DFT results

compound	functional	remark	result
trigonal silica(10-10) deposited on rhombohedral sodium bifluoride (11-20), lattice match 3	r2SCAN+rVV10 with HSE06 band edges	-	ΔE<sub>v</sub> (SiO<sub>2</sub> relative to NaHF<sub>2</sub>) 0.908 eV; ΔE<sub>c</sub> (SiO<sub>2</sub> relative to NaHF<sub>2</sub>) -0.640 eV
orthorhombic Y<sub>3</sub>TaO<sub>7</sub>(100) deposited on cubic sodium bromide (110)	r2SCAN+rVV10 with HSE06 band edges	-	ΔE<sub>v</sub> (Y<sub>3</sub>TaO<sub>7</sub> relative to NaBr) -0.492 eV; ΔE<sub>c</sub> (Y<sub>3</sub>TaO<sub>7</sub> relative to NaBr) -0.764 eV
hexagonal lithium arsenide (0001) deposited on trigonal tin disulfide (0001)	r2SCAN+rVV10 with HSE06 band edges	-	ΔE<sub>v</sub> (Li<sub>3</sub>As relative to SnS<sub>2</sub>) 2.00 eV; ΔE<sub>c</sub> (Li<sub>3</sub>As relative to SnS<sub>2</sub>) 0.794 eV
rhombohedral RbNdO<sub>2</sub>(10-14) deposited on tetragonal barium titanate (110)	r2SCAN+rVV10 with HSE06 band edges	4f levels left out	ΔE<sub>v</sub> (RbNdO<sub>2</sub> relative to BaTiO<sub>3</sub>) 0.686 eV; ΔE<sub>c</sub> (RbNdO<sub>2</sub> relative to BaTiO<sub>3</sub>) 2.19 eV
I-4 ZnGa2Se4(100) on P43212 ZnP2(001)	r2SCAN+rVV10 with HSE06 band edges	-	ΔE<sub>v</sub> (ZnGa<sub>2</sub>Se<sub>4</sub> relative to ZnP<sub>2</sub>) -0.800 eV; ΔE<sub>c</sub> (ZnGa<sub>2</sub>Se<sub>4</sub> relative to ZnP<sub>2</sub>) -0.497 eV
cubic silicon(110) deposited on rhombohedral aluminum fluoride (10-14)	r2SCAN+rVV10 with HSE06 band edges	-	ΔE<sub>v</sub> (Si relative to AlF<sub>3</sub>) 6.08 eV; ΔE<sub>c</sub> (Si relative to AlF<sub>3</sub>) -3.55 eV
tetragonal Ba<sub>2</sub>OTe(001) deposited on cubic calcium oxide (100)	r2SCAN+rVV10 with HSE06 band edges	-	ΔE<sub>v</sub> (Ba<sub>2</sub>OTe relative to CaO) 0.911 eV; ΔE<sub>c</sub> (Ba<sub>2</sub>OTe relative to CaO) -1.99 eV
Fm-3m CaF2(111) on P63/mmc InGaO3(0001)	r2SCAN+rVV10 with HSE06 band edges	-	ΔE<sub>v</sub> (CaF<sub>2</sub> relative to InGaO<sub>3</sub>) -2.84 eV; ΔE<sub>c</sub> (CaF<sub>2</sub> relative to InGaO<sub>3</sub>) 3.36 eV
cubic Mg<sub>3</sub>NF<sub>3</sub>(100) deposited on tetragonal silver gallium sulfide (101)	r2SCAN+rVV10 with HSE06 band edges	-	ΔE<sub>v</sub> (Mg<sub>3</sub>NF<sub>3</sub> relative to AgGaS<sub>2</sub>) -0.770 eV; ΔE<sub>c</sub> (Mg<sub>3</sub>NF<sub>3</sub> relative to AgGaS<sub>2</sub>) 2.44 eV
rhombohedral bismuth ferrite (11-20) deposited on cubic germanium(110)	r2SCAN+rVV10 with HSE06 band edges	-	ΔE<sub>v</sub> (BiFeO<sub>3</sub> relative to Ge) -2.51 eV; ΔE<sub>c</sub> (BiFeO<sub>3</sub> relative to Ge) 0.201 eV
R-3m Sr3P2O8(0001) on Fd-3m Si(110), fit 2	r2SCAN+rVV10 with HSE06 band edges	-	ΔE<sub>v</sub> (Sr<sub>3</sub>P<sub>2</sub>O<sub>8</sub> relative to Si) -0.857 eV; ΔE<sub>c</sub> (Sr<sub>3</sub>P<sub>2</sub>O<sub>8</sub> relative to Si) 5.56 eV
cubic gallium arsenide (110) deposited on cubic rubidium selenide (110)	r2SCAN+rVV10 with HSE06 band edges	-	ΔE<sub>v</sub> (GaAs relative to Rb<sub>2</sub>Se) 1.61 eV; ΔE<sub>c</sub> (GaAs relative to Rb<sub>2</sub>Se) 0.286 eV
trigonal germanium dioxide (10-10) deposited on trigonal erbium oxyselenide (01-11)	r2SCAN+rVV10 with HSE06 band edges	4f levels left out	ΔE<sub>v</sub> (GeO<sub>2</sub> relative to Er<sub>2</sub>O<sub>2</sub>Se) -3.79 eV; ΔE<sub>c</sub> (GeO<sub>2</sub> relative to Er<sub>2</sub>O<sub>2</sub>Se) -1.33 eV
cubic lead sulfide (100) deposited on α-GaGeTe(0001), lattice match 2	r2SCAN+rVV10 with HSE06 band edges	-	ΔE<sub>v</sub> (PbS relative to GaGeTe) 0.301 eV; ΔE<sub>c</sub> (PbS relative to GaGeTe) -0.0594 eV
P4/nmm SrHBr(001) on Fm-3m PbS(100)	r2SCAN+rVV10 with HSE06 band edges	-	ΔE<sub>v</sub> (SrHBr relative to PbS) -2.52 eV; ΔE<sub>c</sub> (SrHBr relative to PbS) 1.81 eV
cubic beryllium sulfide (110) deposited on rhombohedral zinc metatitanate (01-15), lattice match 3	r2SCAN+rVV10 with HSE06 band edges	-	ΔE<sub>v</sub> (BeS relative to ZnTiO<sub>3</sub>) 1.69 eV; ΔE<sub>c</sub> (BeS relative to ZnTiO<sub>3</sub>) 1.01 eV